DFT results

Calculations on CuAu-type CuInS2 ((001) in-plane biaxial strain of -1.6%) with LDA (remark: doubtful: the gap is so narrow that the bands may be crossed or inverted) yield a calculated band gap of 0.03 eV. When unstrained CuInS2 (tetragonal, I-42d) is measured, the band gap is 1.5 eV (direct). With r²SCAN, we obtain for NiIr2Ge2 (P4/mbm) (external pressure of 5 GPa) a volume of 14.0 Å³/atom. With PBEsol, we obtain for Pd6SbTe2 (I4mm) (external pressure of 10 GPa) a volume of 17.3 Å³/atom. With MACE-MPA-0+D3(BJ) (machine-learned potential), we obtain for Rb3ReO4 (Imm2) (uniaxially strained by -1.2% along [001]) (remark: doubtful: it relaxed to a cell whose proportions differ from the given one's by over 8%) a volume of 22.0 Å³/atom. Calculations on cubic KZnF3 with HSE06@PBE yield a calculated smallest direct gap of 7.830 eV. Calculations on YGe3O6H3 (R3m) with MACE-MPA-0 (machine-learned potential) (remark: without LO-TO splitting) yield a highest zone-center phonon frequency of 3640 cm-1. Calculations on Sr2Au3AlGe4 (P-4m2) (uniaxially strained by +0.8% along [001]) with r²SCAN yield a density of states within about 0.2 eV of the Fermi level of 0.286 states/eV per atom. Calculations on Bi2Si3O9 (P63/m) (ε_biax = +1.5% in the (10-10) plane, all other strains zero) with PBEsol yield a calculated band gap of 3.52 eV.